1. orthorhombic YInIr<sub>2</sub>O<sub>7</sub> (space group Imma, no. 74): r2SCAN-L atomic volume 12 Å^3/atom
2. ZrTiAu6 (space group C2/m), neutral Au vacancy (next to 8 Au, 3 Ti and 1 Zr), 32-atom cell: DFT-r2SCAN average outward displacement of the defect's nearest neighbors -0.079 angstrom, largest displacement of a host atom 0.538 angstrom
3. cubic ScPtNiSn (space group F-43m, no. 216): r2SCAN+rVV10 atomic volume 16 Å^3/atom
4. orthorhombic HfNi<sub>7</sub>Mn<sub>8</sub> (space group Cmmm, no. 65), intermediate pair configuration: DFT-r2SCAN closest separation of the Hf atom pair 4.067 angstrom
5. Sn2SiGe2 (space group C2/m), (010) surface, 5.7 Å film: r2SCAN+rVV10 DOS near E<sub>F</sub> (about ±0.2 eV) 0.378 states/eV per atom
6. hexagonal Ti<sub>7</sub>Ni<sub>3</sub> (10-10) (space group P6<sub>3</sub>mc, no. 186), 13.5 Å thin film: r2SCAN+rVV10 DOS near E<sub>F</sub> (about ±0.2 eV) 1.161 states/eV per atom
7. LaPdCuSn2 (space group P4/nmm), (100) surface, 4.5 Å film: DFT-HSE06 DOS near E<sub>F</sub> (about ±0.2 eV) 0.557 states/eV per atom
8. Ta<sub>2</sub>AlC MAX phase (space group P6<sub>3</sub>/mmc, no. 194), Sn incorporated on the Al sublattice, sublattice concentration 1/8: DFT-HSE06 substitutional energy 0.9 eV
9. LiCdPSe4 (space group I-4), (100) surface, 9.3 Å film: DFT (LDA) (remark: doubtful: it includes the strain energy of another functional's geometry) surface energy γ 0.3 J/m²
10. orthorhombic Ba<sub>12</sub>Sr<sub>3</sub>P<sub>2</sub>Te<sub>13</sub> (space group Fmm2, no. 42), small pair separation: DFT-PBEsol (remark: doubtful) pair association energy (negative favors association) 0.027 eV
11. AgCuF6 (space group R-3), (10-10) surface, 4.5 Å film: optPBE-vdW net spin moment 0.0 Bohr magnetons per atom
12. orthorhombic Sr<sub>2</sub>AgGa (space group Amm2, no. 38): MACE-MPA-0 (machine-learned potential) (remark: doubtful: it relaxed to a cell whose proportions differ from the given one's by over 8%) shear modulus (VRH average) 10.17 GPa, Hill-averaged Young's modulus 26.73 GPa, Voigt-Reuss-Hill Poisson ratio ν<sub>VRH</sub> 0.314, isotropic aggregate V<sub>P</sub> 2.845 km s⁻¹, transverse elastic wave velocity in the polycrystal 1.481 km s⁻¹, Debye temperature from elastic wave velocities 156.1 K
13. Ti3AlO (space group Cmcm), (110) surface, 8.7 Å film: DFT-PBEsol calculated electronic band gap 0.0 eV
14. NiAs-type IrSb, Pt incorporated on the Ir sublattice, sublattice concentration 1/24: DFT-HSE06 DOS near E<sub>F</sub> (about ±0.4 eV) 0.364 states/eV per atom
15. rhombohedral Ta<sub>3</sub>W (0001) (space group R-3m, no. 166), 5.6 Å thin film: PET-MAD-S 1.6 (machine-learned potential) surface energy γ 3.2 J/m²
16. monoclinic Ti<sub>4</sub>WGe<sub>3</sub> (space group C2/c, no. 15): r2SCAN+SOC DOS near E<sub>F</sub> (about ±0.4 eV) 0.673 states/eV per atom